Computed values

At the DFT-PBEsol level, the band of the antisymmetric C-H stretch of CH2 bonded to C and Si (mixed with the C-H stretch of CH2 bonded to two C; one mode per cell) at the reacting site before the step O-H* + O-Si(nPr)Cl2* → (O)2Si(nPr)Cl* + HCl (earlier: Si(nPr)Cl3 binds at O-H and loses Cl as HCl) on amorphous SiO₂ with 4.1 OH/nm² (1.5 nm² surface cell) (remark: not checked against measurements; one small patch, and a learned potential made the glass) shows a surface-normal component of the infrared intensity per cell of 0.8 km/mol.